DFT results

Calculations on a surface Si atom (bonded to 4 Ni and Si, and to C of the adsorbate; 0.1 Å above the adsorbate-free surface's top heavy atom) beside intact adsorbed hexafluoroacetylacetone (enol) on clean NiSi(010) surface (indexed in Pnma with b as the shortest axis) (coverage 0.89 per nm²) with r²SCAN+rVV10 (remark: the thin slab distorts; the surface is metastable, as it has a lower form) yield a shortest Si–Ni bond length of 2.32 angstrom, a d_max(Si–Ni) of 2.49 angstrom, a length of the Si–Si bond of 2.45 angstrom and a Si–C bond length to the adsorbate of 2.08 angstrom.